Calculated properties

Sc4PtIn3 [P4/mmm] by MACE-MPA-0 (machine-learned potential) -> bulk modulus K 67 GPa
Al3B5N5P3 [Cm], sheet, 1 layer by rVV10 -> reciprocal of the direction-averaged inverse hole effective mass 0.336 m_0